Task: estimate the transition-state theory on r2SCAN+rVV10 result for one H2S molecule on free-standing nanoporous monolayer h-BN (one six-atom ring removed, 6 rim atoms each terminated by one H) (remark: not checked against measurements; rough, by a factor of ten or more; no tunnelling).
Answer: per-pore rate of crossing the membrane barrier as log₁₀(r/s⁻¹), from the free gas at 25 °C and 1 bar -32.0, log10 of the pre-exponential factor in s⁻¹ for permeation per pore from the gas at 1 bar and 25 °C 2.9, per-pore rate of crossing the membrane barrier as log₁₀(r/s⁻¹), from the free gas at 400 °C and 1 bar -11.7 and log10 of the pre-exponential factor in s⁻¹ for permeation per pore from the gas at 1 bar and 400 °C 3.7